Simulation summary

crystal, space group, case, method, remark, relative lowering of the 300 K lattice thermal conductivity [%], increase in thermal resistivity at room temperature [m K/kW]
wurtzite BeO, -, "V_Be, charge state -2, free-carrier scattering neglected, defect concentration 1 × 10²⁰ cm⁻³, directionally averaged", HSE06 (partly with r²SCAN force constants) + T-matrix and Boltzmann transport, the same calculation in r2SCAN missed its lab check on dopants that give free carriers; the defect's scattering is probably a little low; a lower structure may have been missed; this charge state may not be the stable one, 50, 2.6
diamond (C), -, "Pd_{C}, charge state +1, 1 unpaired electron, free-carrier scattering neglected, defect concentration 1 × 10²⁰ cm⁻³", HSE06 (partly with r²SCAN force constants) + T-matrix and Boltzmann transport, "the same calculation in r2SCAN missed its lab check on dopants that give free carriers; leaves out scattering by the defect's spin or reorientation; rough, as its spin state depends on the k-points", 83, 1.9
zinc-blende InAs, F-43m, "Te on As's site, charge +1, no free-carrier scattering, 1e20 defects/cm³", r²SCAN + T-matrix and Boltzmann transport, this method missed its lab check on dopants that give free carriers; the defect's scattering is probably a little low; the host's gap nearly or wholly closes in this functional, 28, 16
monoclinic Ga2O3, -, "F_{O}, 3-coordinated O site shared by two Ga octahedra, 1×10²⁰ defects per cm³ with charge +1, phonon scattering by electrons and holes omitted, orientational average", r²SCAN + T-matrix and Boltzmann transport, "this method missed its lab check on dopants that give free carriers; the defect's scattering is probably a little low; probably a little high, from the phonon mesh", 5.8, 3.3